Simulation summary

At the Boltzmann transport at a constant relaxation time (r²SCAN's bands fitted to HSE06's, with spin-orbit coupling) level, Cd<sub>4</sub>ZnS<sub>5</sub> [R3m, #160] shows a peak thermoelectric power factor (PF) for electrons at 600 K with a constant relaxation time of 10 fs of 4.6 μW/(cm K²), a maximum n-type power factor along the best axis at 600 K (τ = 10 fs) of 4.8 μW/(cm K²), a power factor S²σ at optimal hole doping at 600 K for a relaxation time of 10 fs of 26.6 μW/(cm K²), a maximum p-type power factor along the best axis at 600 K (τ = 10 fs) of 31.4 μW/(cm K²), a hole conductivity effective mass at p = 10²¹ cm⁻³ and 600 K of 1.42 mₑ and a thermopower at 600 K for hole doping of 10²¹ cm⁻³ within the constant scattering time approximation of 115.8 μV K⁻¹.